{"compound": "Ca2Ag3In2", "space_group": "C2/m", "method": "PET-OMAD-S (machine-learned potential)", "cell volume per atom [A^3/atom]": 23}
{"compound": "BaPtTeO6", "space_group": "P312, no. 149", "method": "r²SCAN+rVV10", "cell volume per atom [A^3/atom]": 15}